Calculated properties

r2SCAN with semicore states run on a-InGaZnO4 at a low density of 5.53 g/cm³, O atom (bonded to 2 In, 1 Ga and 1 Zn at 1.85 to 2.39 Å), defect-free, quenched sample 4 (remark: such values missed their lab check; a learned potential made the glass) finished: quadrupole coupling C_Q of ¹⁷O = -3.33 MHz
ωB97M-V/SMD//B3LYP-D4 run on Si-O bond breaking by H2F3⁻(aq) in SiO2 modeled as a Si(OH)3-OSiH3 cluster, 3 further explicit waters, etchant at 1 mol/L, associative path (remark: this method missed its lab check) finished: electronic energy of the third intermediate relative to the separated reactants (adduct) = -41.6 kJ/mol, electronic energy of the fourth transition state relative to the separated reactants (Si-O breaks) = -48.8 kJ/mol, electronic energy of the product complex relative to the separated reactants = -64.9 kJ/mol
r2SCAN with spin–orbit coupling + Boltzmann transport with a constant mean free path run on fluorite-type Sn2Pt in No. 225, r2SCAN structure (remark: the same calculation in r2SCAN missed its lab check; the mean Hall coefficient's sign depends on the scattering that is assumed) finished: ordinary weak-field Hall coefficient at 295 K (negative if electron-like) = -0.095 ×10⁻¹⁰ m³/C
r2SCAN meta-GGA run on diffusion of the Si vacancy along the coincidence interface of Si-terminated CoSi2(111) with β-Si3N4(0001), matched at 4:1 surface cells, rotated by 0°, Si3N4 strained by -1.2% and -1.2% (remark: this method missed its lab check; an idealized interface) finished: segregation energy from the same defect in bulk CoSi2 (negative if bound) = -0.47 eV
DD-RSH-CAM run on hexagonal lanthanum sesquioxide, chromium atom occupying a lanthanum lattice site (remark: this method missed its lab check on levels) finished: emission width at 300 K (electron capture at charge +1) = 0.96 eV
optB86b-vdW on r2SCAN geometries run on TiAlN2 in I41/amd, neutral N vacancy, an ordered alloy (remark: not checked against measurements) finished: formation energy (against N2) = 3.96 eV
harmonic transition-state theory on RPBE//rev-vdW-DF2 run on TiSi(210) surface reaction SiH2Cl* → SiH2* + Cl* (Si-terminated slab, cell edges b < c < a) finished: log10 of the forward rate constant in s⁻¹ (200 °C) = 12.1, log10 of the forward rate constant in s⁻¹ (300 °C) = 12.2, log10 of the forward rate constant in s⁻¹ (400 °C) = 12.3, log10 of the backward rate constant in s⁻¹ (300 °C, per site at unit coverages) = 10.2
rev-vdW-DF2 run on Co(CO) adsorbed on (100)-oriented CoSi with Co/Si termination after predeposition of 12.8 Si atoms/nm², 1.17 nm² cell finished: shortest bond from adsorbate Co to surface Si = 2.26 Å, shortest bond from adsorbate Co to surface Co = 2.57 Å, Co-C bond length within the adsorbate = 1.75 Å, C-O bond length within the adsorbate = 1.16 Å
DD-r2SCAN run on Si2N2O in Cmc21, Cr on Si's site, in its lowest form at each charge (remark: the supercell may bias an open shell's anisotropy; not checked against measurements) finished: lowest principal value of the elastic dipole (positive if it expands the crystal) (charge -1, Fermi level at the valence band top) = 5.7 eV, middle principal value of the elastic dipole (positive if it expands the crystal) (charge -1, Fermi level at the valence band top) = 8.9 eV, highest principal value of the elastic dipole (positive if it expands the crystal) (charge -1, Fermi level at the valence band top) = 17.3 eV
transition-state theory on optB88-vdW//r2SCAN+rVV10 (no better than guessing on published processes) run on bare Ru(0001) versus hydroxylated monoclinic ZrO2(-111), with 4.5 bridging OH per nm², initial uptake of tricarbonyl(trimethylenemethane)ruthenium after the inhibitor bis(dimethylamino)dimethylsilane (100 Pa; a layer with a one-molecule gap in each cell wherever it stays), precursor at 10 Pa (remark: r2SCAN+rVV10 missed its lab check on sticking probabilities; first steps on ideal surfaces, not a film's selectivity; the limits are for a further step that takes 1 s or no time; this approach missed its lab check on selectivity; uptake on Ru(0001) may be too high; uptake on ZrO2 is rough) finished: lower limit of log10 of the uptake rate on Ru(0001) over that on ZrO2 (150 °C) = 6.7, lower limit of log10 of the uptake rate on Ru(0001) over that on ZrO2 (250 °C) = 6.2, upper limit of log10 of the uptake rate on Ru(0001) over that on ZrO2 (150 °C) = 9.3, upper limit of log10 of the uptake rate on Ru(0001) over that on ZrO2 (250 °C) = 8.3
HSE06 on r2SCAN geometries run on amorphous indium gallium zinc oxide with an atomic ratio of In:Ga:Zn = 1:2:1, O atom (bonded to 2 In and 2 Ga; 3.11 Å from the defect) at an O vacancy (charge 0; the missing O was bonded to 3 Ga; nearest metals Ga at 1.6 Å, Ga at 1.6 Å, Ga at 2.4 Å, Ga at 3.2 Å and Zn at 3.4 Å) (remark: such values missed their lab check; a learned potential made the glass) finished: quadrupole coupling C_Q of ¹⁷O = -3.43 MHz
DFT (PBEsol) run on polar orthorhombic (Pca21) Hf0.5Zr0.5O2 with Ca on 9.38% of the cation sites and compensating vacancies on 4.69% of the O sites, stress-free, one quasi-random Zr15Hf14Ca3O61 cell, uniform polarization reversal with oxygen crossing the cation planes, through Pbcm (remark: not checked against measurements; a more distorted form of the stress-free polar phase is lower) finished: switching barrier = 125.4 meV per formula unit, energy of the reversed state relative to the start, with the dopants left in place = -10.4 meV per formula unit, spontaneous polarization (half the charge switched along c) = 72.7 μC/cm²
rev-vdW-DF2 on r2SCAN+rVV10 geometries run on amorphous Si4O5N2, one HCl molecule, at one cell's bottleneck, in a ring of 7 Si, 3 N and 4 O atoms, centred 2.23 Å from the nearest atom of the undisturbed glass, closest contact H to O 1.62 Å (remark: not checked against measurements; a learned potential made the glass; for the intact gas, which may also react with the glass; the top is approximate, as no saddle converged) finished: barrier to permeation (highest point of the easiest path through the glass, relative to the free gas) = 1.44 eV, barrier to diffusion (highest point of the easiest path through the glass, relative to the lowest site) = 1.56 eV
DD-PBE0 run on self-trapped holes (a peroxide at charge +2) in amorphous In-Ga-Zn oxide (In:Ga:Zn = 2:1:3), on atoms within a few Å of an O site at the top of the valence band, originally bonded to Ga at 1.98 Å, Zn at 2.02 Å, In at 2.22 Å, In at 2.30 Å (remark: a learned potential made the glass; not checked against measurements, and a related check on crystals missed; one site in one model) finished: transition level below conduction band (+2/0) = 2.08 eV, transition level above valence band (+2/0) = 0.97 eV
harmonic transition-state theory on RPBE//rev-vdW-DF2 run on the reaction Mo(NH2)I* + H* → Mo(NH2)* + HI* on Mo/N-terminated β-Mo2N(001) (remark: the program warned about an electronic state; a much lower path may exist; no saddle, and the path may rise further) finished: log10 of the forward rate constant in s⁻¹ (200 °C, per site at unit coverages) = -22.2, log10 of the forward rate constant in s⁻¹ (300 °C, per site at unit coverages) = -16.2, log10 of the forward rate constant in s⁻¹ (400 °C, per site at unit coverages) = -12.0, log10 of the backward rate constant in s⁻¹ (300 °C, per site at unit coverages) = 5.9
LAK ΔSCF on r2SCAN geometries run on amorphous indium gallium zinc oxide with an atomic ratio of In:Ga:Zn = 1:1:2, O atom (neighbours Zn at 1.97 Å (which has 4 O), Zn at 2.00 Å (4 O), Zn at 2.01 Å (4 O), Zn at 2.03 Å (4 O)), defect-free, quenched sample 3 (remark: not checked against measurements; a learned potential made the glass) finished: core-level O 1s binding-energy shift (relative to its element's mean in the defect-free film) = -0.28 eV
HSE06 hybrid DFT run on β-Si3N4 in P63/m, Ir on Si's site, net spin 1 μB at charge -4 and 0 μB at charge -5 (remark: an unsure charge correction) finished: mass-weighted displacement ΔQ between the charge states (-4/-5) = 1.87 amu^½ Å, largest displacement of an atom between the charge states (-4/-5) = 0.13 Å
optB88-vdW//rev-vdW-DF2 run on the reaction Ta(CH3NCH2)* → Ta* + CH3NCH2* on N-terminated ε-TaN(10-11) (remark: the same calculation in rev-vdW-DF2 missed its lab check) finished: activation barrier from the adsorbed reactant = 1.37 eV
CCSD(T)//ωB97X-D3(BJ) run on the gas-phase dissociative ionization e⁻ + TaO(OMe) → TaO⁺ + OCH3 + 2 e⁻ (remark: not checked against measurements) finished: thermochemical threshold energy at 0 K = 12.65 eV
LAK on r2SCAN geometries run on non-crystalline In-Zn oxide of metal composition In:Zn = 1:1, O atom (bonded to 4 Zn at 1.89 to 2.00 Å), defect-free, quenched sample 1 (remark: such values missed their lab check; a learned potential made the glass) finished: quadrupole coupling C_Q of ¹⁷O = 0.87 MHz
DFT-LDA run on wurtzite-structure Al0.75Sc0.25N with 2.08% of its cation sites occupied by B, stress-free, one quasi-random Al35Sc12BN48 cell, single domain (remark: not checked against measurements) finished: piezoelectric constant e33 = 2.53 C/m², piezoelectric constant e31 = -0.79 C/m², piezoelectric constant e15 = -0.27 C/m², piezoelectric constant e31,f of a clamped film = -2.31 C/m²
r2SCAN meta-GGA run on cubic yttrium sesquioxide in No. 206, argon in an interstitial position finished: Bader charge of the Ar atom (defect charge 0) = -0.05 e
DD-r2SCAN run on diamond cubic elemental silicon in No. 227, zirconium in an interstitial position, in its lowest form at each charge (remark: the spin is unsure) finished: relaxation volume (charge 0) = 13.6 Å³, slope of the formation energy with tensile biaxial strain in the (001) plane (charge 0) = -106 meV/%, slope of the formation energy with tensile strain under uniaxial stress along [110] (charge 0, minimum over orientations) = -52 meV/%, slope of the formation energy with tensile strain under uniaxial stress along [110] (charge 0, maximum over orientations) = -48 meV/%
r2SCAN meta-GGA run on non-crystalline Ga-Zn oxide of metal composition Ga:Zn = 1:5, O atom (bonded to 1 Ga and 3 Zn; 3.11 Å from the defect) at an O vacancy holding one H (charge +1; as H on metal; the missing O was bonded to 4 Zn; nearest metals Zn at 1.7 Å, Zn at 2.1 Å, Zn at 2.7 Å, Zn at 2.7 Å and Ga at 3.2 Å) (remark: not checked against measurements; a learned potential made the glass; without the cell's charged background, about 0.2 eV higher per unit of positive charge; with the core hole its sign may differ) finished: initial-state O 1s binding-energy shift (relative to its element's mean in the defect-free film) = 0.46 eV, initial-state O 1s binding-energy shift (relative to the same atom without the defect) = 0.01 eV
harmonic transition-state theory on rev-vdW-DF2 run on the reaction SiHF2* → SiHF* + F* on Mo/Si-terminated tetragonal MoSi2(110) (remark: this method missed its lab check on barriers) finished: log10 of the forward rate constant in s⁻¹ (200 °C) = 5.7, log10 of the forward rate constant in s⁻¹ (300 °C) = 7.0, log10 of the forward rate constant in s⁻¹ (400 °C) = 8.0, log10 of the backward rate constant in s⁻¹ (300 °C, per site at unit coverages) = 9.6
BEEF-vdW on rescaled rev-vdW-DF2 geometries run on W_Ru in Ru(0001) (site depth 2.1 Å) (remark: the same calculation in rev-vdW-DF2 missed its lab check on pure metals) finished: substitution energy (W taken from solid W, Ru returned to solid Ru) = -0.62 eV, segregation energy (from the like site 4.2 Å deep, negative if this site is favored) = -0.43 eV
CCSD(T)//ωB97X-D3(BJ) run on the gas-phase ion-pair formation e⁻ + SiMe2(NHSiMe3) → SiMe2⁻ + NHSiMe3⁺ (rearranged) + e⁻ (remark: not checked against measurements) finished: thermochemical threshold energy at 0 K = 8.96 eV
r2SCAN on HSE06 geometries run on beta-gallium sesquioxide in No. 12, chromium atom occupying a gallium lattice site, charge +1, spin 1, on the Ga site with 6 O at a mean 2.00 Å, about Cs symmetry, nucleus: Cr with 6 O at 1.85 to 2.02 Å, part of the defect and with the most spin (remark: not checked against measurements) finished: quadrupole coupling eQVzz/h of ⁵³Cr = 28.8 MHz
r2SCAN+rVV10 run on clean (100)-oriented MgO surface, Si atom (bonded to 4 F, and to O of the surface) of intact adsorbed SiF4, coverage 0.71 per nm² finished: bond length Si-F = 1.66 Å, bond length Si-O (to the surface) = 1.64 Å, height above the adsorbate-free surface's top heavy atom = 1.8 Å
r2SCAN + T-matrix and Boltzmann transport run on zincblende aluminum monophosphide, aluminum vacancies, charge -3, no free-carrier scattering, 1e20 defects/cm³ (remark: this method missed its lab check on dopants that give free carriers; the defect's scattering is probably a little low; the change in the bonds probably reaches beyond the atoms calculated; a lower structure may have been missed; this charge state may not be the stable one) finished: mean phonon-defect scattering rate (1 THz) = 0.36 ns⁻¹, mean phonon-defect scattering rate (1.5 THz) = 1.9 ns⁻¹, mean phonon-defect scattering rate (2 THz) = 6.8 ns⁻¹, mean phonon-defect scattering rate (3 THz) = 52 ns⁻¹, mean phonon-defect scattering rate (4 THz) = 120 ns⁻¹, mean phonon-defect scattering rate (6 THz) = 110 ns⁻¹
PBE0-D3(BJ)//ωB97X-D3(BJ) run on gas-phase dissociative electron attachment e⁻ + Ta(NtBu)(NMe2) → Ta(NtBu) + NMe2⁻ (remark: not checked against measurements) finished: thermochemical threshold energy at 0 K = 3.29 eV
DFT (PBEsol) run on lithium- and tantalum-codoped wurtzite GaN, with 8.33% and 8.33% of cation sites occupied, respectively, stress-free, one quasi-random Ga40Li4Ta4N48 cell, single domain (remark: not checked against measurements) finished: elastic constant C11 = 289 GPa, elastic constant C12 = 121 GPa, elastic constant C13 = 89 GPa, elastic constant C33 = 272 GPa, elastic constant C44 = 77 GPa